First-principles data

## O interstitial near the amorphous Al$_{2}$O$_{3}$/amorphous InGaZn$_{4}$O$_{7}$ interface, 6.4 Å into the amorphous InGaZn4O7 from interface 2, bonded to 3 In at charge 0, bonded to 3 In at charge -2
HISS results
remark: one site in one model; a metastable level in HSE06; the glass itself may hold the carrier; the defect moves or rebonds away from this site; its depth differs with its charge; the same calculation in HSE06 missed its lab check
trap energy E$_{T}$ − E$_{V}$ for the 0/-1 transition, with respect to the a-InGaZn$_{4}$O$_{7}$ valence band: 2.90 eV

## N-on-O substitutional defect near the amorphous HfO$_{2}$/amorphous InGaZn$_{4}$O$_{7}$ heterointerface, 0.8 Å into the amorphous InGaZn4O7 from interface 2, at a site bonded to 1 Hf + 1 In + 2 Zn
HSE06 hybrid DFT results
remark: one site in one model; includes a wider rearrangement of the stack; not converged with the cell's size; this method missed its lab check
trap energy E$_{T}$ − E$_{V}$ for the +5/+4 transition, with respect to the a-InGaZn$_{4}$O$_{7}$ valence band: 1.25 eV
E$_{CBM}$(a-InGaZn$_{4}$O$_{7}$) − ε(+5/+4): 1.23 eV
trap energy E$_{T}$ − E$_{V}$ for the +5/+4 transition, with respect to the a-HfO$_{2}$ valence band: 1.27 eV
E$_{CBM}$(a-HfO$_{2}$) − ε(+5/+4): 4.29 eV